Computed values

When rock-salt HNa is calculated with HSE06@PBE, the calculated widest gap near the Fermi level is 4.856 eV and the calculated gap between filled and empty levels is 4.856 eV.